(HF)2(NOF3) (#6) | the Bethe-Salpeter equation for an X-ray absorption spectrum (on r2SCAN's bands) | BSE absorption cross-section at the first N K-edge peak: 17.281 Mb